DFT results

Q: What does rev-vdW-DF2 give for Al(CH3)2(a) + MoO2Br2(a) → Al(CH3)2Br(a) + MoO2Br(a) on a Mo(111) surface (remark: this method missed its lab check; the barrier may be too low, as DFT didn't follow the whole path)?
A: The reaction barrier referenced to the separately adsorbed reactants is 0.58 eV.